{"compound": "InSc4GeC2", "space_group": "P-6m2, no. 187", "method": "MACE-MPA-0 (machine-learned potential)", "remark": "without LO-TO splitting", "ω_max(Γ) [1/cm]": 456}
{"compound": "AgPdCaSi2", "space_group": "I-4m2, no. 119", "method": "PBEsol", "remark": "without LO-TO splitting", "ω_max(Γ) [1/cm]": 414}
{"compound": "Sr3Au2Al7", "space_group": "R-3m", "method": "PET-OMat-S (machine-learned potential)", "remark": "without LO-TO splitting", "ω_max(Γ) [1/cm]": 291}
{"compound": "Hf2Rh2Au", "space_group": "P4/mbm", "method": "MACE-MPA-0 (machine-learned potential)", "remark": "without LO-TO splitting", "ω_max(Γ) [1/cm]": 212}
{"compound": "Au2Sr2PAs", "space_group": "P-6m2, no. 187", "method": "PBEsol", "remark": "without LO-TO splitting", "ω_max(Γ) [1/cm]": 200}
{"compound": "La2Ni2Ga", "space_group": "C2/c", "method": "PBEsol", "remark": "without LO-TO splitting", "ω_max(Γ) [1/cm]": 184}
{"compound": "Ir2RhCo3", "space_group": "P3m1", "method": "r2SCAN", "remark": "without LO-TO splitting", "ω_max(Γ) [1/cm]": 270}
{"compound": "Ga3RhIr2Zr3", "space_group": "P-62m, no. 189", "method": "PET-OMat-S (machine-learned potential)", "remark": "without LO-TO splitting", "ω_max(Γ) [1/cm]": 235}
{"compound": "GaLa3O", "space_group": "C2/m, no. 12", "method": "MACE-MPA-0 (machine-learned potential)", "remark": "without LO-TO splitting", "ω_max(Γ) [1/cm]": 293}
{"compound": "MoW2Ta", "space_group": "P4mm, no. 99", "method": "PBEsol", "remark": "without LO-TO splitting", "ω_max(Γ) [1/cm]": 249}
{"compound": "LaRhSi2", "space_group": "P21/m", "method": "PBEsol", "remark": "without LO-TO splitting", "ω_max(Γ) [1/cm]": 410}
{"compound": "Au3GeSb", "space_group": "P-1, no. 2", "method": "PBEsol", "remark": "without LO-TO splitting", "ω_max(Γ) [1/cm]": 190}
{"compound": "Ga3Ni2RhZr3", "space_group": "P-62m, no. 189", "method": "MACE-MPA-0 (machine-learned potential)", "remark": "without LO-TO splitting", "ω_max(Γ) [1/cm]": 219}
{"compound": "PdTiSi", "space_group": "P-62m, no. 189", "method": "PET-MAD-S 1.6 (machine-learned potential)", "remark": "without LO-TO splitting", "ω_max(Γ) [1/cm]": 386}
{"compound": "Au2Ni", "space_group": "I4/mmm, no. 139", "method": "PBEsol", "remark": "without LO-TO splitting", "ω_max(Γ) [1/cm]": 219}
{"compound": "Al4Ni2RhIr", "space_group": "R-3m, no. 166", "method": "PBEsol", "remark": "without LO-TO splitting", "ω_max(Γ) [1/cm]": 342}
{"compound": "Hf3NbN4", "space_group": "R-3m", "method": "PBEsol", "remark": "without LO-TO splitting", "ω_max(Γ) [1/cm]": 549}
{"compound": "Al2GaMg2", "space_group": "P2/m, no. 10", "method": "PBEsol", "remark": "without LO-TO splitting", "ω_max(Γ) [1/cm]": 331}
{"compound": "Mo9Ta2", "space_group": "P-1, no. 2", "method": "PBEsol", "remark": "doubtful: it relaxed to a cell whose proportions differ from the given one's by over 8%; without LO-TO splitting", "ω_max(Γ) [1/cm]": 261}
{"compound": "AgSr2", "space_group": "C2/m, no. 12", "method": "PET-OMAD-S (machine-learned potential)", "remark": "without LO-TO splitting", "ω_max(Γ) [1/cm]": 112}
{"compound": "CoScGe", "space_group": "P-62m, no. 189", "method": "PBEsol", "remark": "without LO-TO splitting", "ω_max(Γ) [1/cm]": 313}
{"compound": "Ni6Ti7", "space_group": "R-3m, no. 166", "method": "SevenNet-l3i5 (machine-learned potential)", "remark": "without LO-TO splitting", "ω_max(Γ) [1/cm]": 321}
{"compound": "Zn2PdBa", "space_group": "R3m, no. 160", "method": "PBEsol", "remark": "without LO-TO splitting", "ω_max(Γ) [1/cm]": 202}
{"compound": "CaY3Bi4", "space_group": "P2/c", "method": "MACE-MPA-0 (machine-learned potential)", "remark": "without LO-TO splitting", "ω_max(Γ) [1/cm]": 163}